Calculated properties

Q: What does r²SCAN give for an O atom (bonded to 2 In, 1 Ga and 1 Zn; 2.96 Å from the defect) at interstitial H (charge -1; as a hydroxyl; nearest metals Ga at 2.4 Å, Ga at 2.5 Å, Zn at 2.8 Å, Ga at 2.9 Å and Ga at 3.1 Å) in InGaZnO4 (amorphous) (remark: such values missed their lab check; a learned potential made the glass; metals trap two of the electrons, and in HSE06 such forms are almost never as stable as charge +1)?
A: The C_Q (e²qQ/h) of ¹⁷O is -3.34 MHz and the asymmetry parameter η of the electric field gradient tensor is 0.25.